Calculated properties

Task: estimate the PET-MAD-S 1.6 (machine-learned potential) result for CdHgTe<sub>2</sub> (space group No. 31).
Answer: volume per atom 37 A^3/atom

Task: estimate the PET-OMat-S+D3(BJ) (machine-learned potential) result for Ba2SeH2 (space group I4/mmm) (-0.5% biaxial strain in the (100) plane).
Answer: frequency of the lowest Γ-point optical mode (negative values denote imaginary frequencies) 68.42 cm⁻¹

Task: estimate the MACE-MPA-0 (machine-learned potential) result for KBeAs (space group P-6m2) (remark: without LO-TO splitting).
Answer: highest Γ-point phonon frequency 499 cm⁻¹

Task: estimate the r²SCAN result for KNa<sub>2</sub>AuO<sub>2</sub> (space group No. 58) (remark: without LO-TO splitting).
Answer: highest Γ-point phonon frequency 612 cm⁻¹

Task: estimate the EV93 result for AgAsO<sub>2</sub> (space group No. 11).
Answer: electron band mass 0.54 m₀

Q: What does SOGGA give for Rh<sub>2</sub>Au<sub>3</sub> (space group No. 139)?
A: The average DOS within approximately ±0.2 eV of the Fermi level is 1.268 states/eV per atom, the spin polarization P close to the Fermi level is -14.13 % and the largest on-site spin moment is 0.452 μ_B.

Task: estimate the MS-B86bl result for V2Mn (space group I4/mmm) (-1% biaxial strain in the (110) plane).
Answer: average DOS within approximately ±0.2 eV of the Fermi level 0.481 states/eV per atom, average band velocity magnitude at E<sub>F</sub> 5.090 10⁵ m/s, energy relative to the unstrained structure 3.463 meV/atom and direction-averaged in-plane stress σ<sub>ip</sub> (positive for tension) -4.398 GPa

Task: estimate the PET-OMat-S (machine-learned potential) result for NbPtIn (space group No. 216).
Answer: v<sub>L</sub> (polycrystal) 4.547 km/s, polycrystalline transverse sound velocity 2.313 km/s and elastic-constant Debye temperature T<sub>D</sub> 281.1 K

Q: What does HSE give for BAlAs<sub>2</sub> (space group No. 25) (biaxial ε<sub>∥</sub> = -3%, (001) plane)?
A: The frequency of the lowest Γ-point optical mode (negative values denote imaginary frequencies) is 63.06 cm⁻¹.

Task: estimate the LDA result for InGa<sub>2</sub>P<sub>2</sub>As (space group No. 44).
Answer: volume per atom 22 A^3/atom

Q: What does PET-OMat-S+D3(BJ) (machine-learned potential) give for Ga<sub>2</sub>AlP<sub>3</sub> (space group No. 119)?
A: The average lattice thermal conductivity at 300 K is 47.58 W/(m K), the κ<sub>ph</sub>(300 K) perpendicular to the c axis is 51.47 W/(m K) and the isotropic average of the lattice thermal conductivity tensor at 300 K in the absence of isotopic disorder is 48.89 W/(m K).

Q: What does GGA-PBEsol give for AuIn<sub>2</sub>Sn<sub>2</sub>Sb (space group No. 166)?
A: The basal-plane resistivity due to electron-phonon scattering at 300 K is 18.54 μΩ cm, the ρ<sub>c</sub> (phonon-limited, 300 K) is 25.46 μΩ cm, the λ<sub>ep</sub> is 1.011 and the electron MFP at 300 K is 5.359 nm.

Task: estimate the B3PW91 result for CuIn2AsSe2 (space group I-4m2) (on the lattice of CuIn2AsTe2).
Answer: calculated minimum direct band gap 0.229 eV

Q: What does DD-r²SCANH give for GaAl<sub>2</sub>As<sub>3</sub> (space group No. 157)?
A: The calculated band gap is 2.1 eV.

Q: What does GGA-PBEsol give for YMn2Sn2 (space group I4/mmm) (at the lattice parameters of YMn2Ge2) (remark: without LO-TO splitting)?
A: The highest Γ-point phonon frequency is 343 cm⁻¹.

Task: estimate the LDA result for Au<sub>3</sub>Pd<sub>2</sub> (space group No. 139) (remark: doubtful).
Answer: average DOS within approximately ±0.2 eV of the Fermi level 0.491 states/eV per atom

Task: estimate the LDA result for stannite copper cadmium germanium selenide (space group No. 121) (remark: doubtful: it includes the strain energy of another functional's geometry).
Answer: E<sub>f</sub> -0.2 eV atom⁻¹

Task: estimate the r²SCAN result for NaGaAs (space group No. 12) (at 1.5 gigapascals).
Answer: volume per atom 22 A^3/atom

Q: What does GGA-PBEsol give for Sc<sub>3</sub>AsS<sub>2</sub> (space group No. 71)?
A: The frequency of the lowest Γ-point optical mode (negative values denote imaginary frequencies) is 119.2 cm⁻¹.

Task: estimate the r²SCAN result for CaC2-type barium peroxide (biaxial ε<sub>∥</sub> = -3%, (110) plane).
Answer: energy relative to the unstrained structure 18.50 meV/atom and direction-averaged in-plane stress σ<sub>ip</sub> (positive for tension) -6.069 GPa

Q: What does HSE03 give for CaMgZn<sub>2</sub>Al (space group No. 119)?
A: The average DOS within approximately ±0.2 eV of the Fermi level is 0.428 states/eV per atom.

Task: estimate the SCAN result for Ca<sub>2</sub>GaSi (space group No. 38).
Answer: average DOS within approximately ±0.2 eV of the Fermi level 0.279 states/eV per atom and average band velocity magnitude at E<sub>F</sub> 4.620 10⁵ m/s

Q: What does HSE give for AlZn<sub>3</sub> (space group No. 166) (biaxial ε<sub>∥</sub> = +3%, (0001) plane)?
A: The calculated band gap is 0.0 eV.

Q: What does HSE give for SnPbSi<sub>2</sub>O<sub>8</sub> (space group No. 10)?
A: The calculated band gap is 2.5 eV.